First-principles data

Zn16SnSi15N32 in P1
functional: r2SCANh
formation energy: -0.93 eV per atom

CaAg2Cd10 in Fmmm
functional: r2SCAN+rVV10
formation energy: -0.12 eV per atom

ZrTa₃N₆ in P2₁/m, No. 11
functional: DFT (r2SCAN)
formation energy: -1.38 eV per atom

Ti₆O₇ in R-3, No. 148
functional: DFT (r2SCAN)
formation energy: -2.83 eV per atom